compound & system & method & remark & principal ¹H hyperfine value (smallest in size) [MHz] & principal ¹H hyperfine value (middle in size) [MHz] & principal ¹H hyperfine value (largest in size) [MHz] \\
\hline
zircon-type hafnium orthosilicate & defect pair of N replacing O and a H interstitial defect ($\mathrm{N_{O}}$–$\mathrm{H_{i}}$), charge -1, spin 1/2, about C1 symmetry, nucleus: H with 1 N at 1.03 Å and 1 Hf at 2.39 Å, part of the defect, 2.98 Å from the atom with the most spin & hybrid DFT (HSE06) & this charge is never the stable one & -1.20 & -1.64 & 8.57 \\